DFT results

| Formula | Symmetry | Theory | Spin splitting ΔE_VB [meV] | CB spin splitting [meV] |
|---|---|---|---|---|
| orthorhombic Cs5TaO4F2 | Amm2 | r2SCAN with spin–orbit coupling | 1 | 0.00 |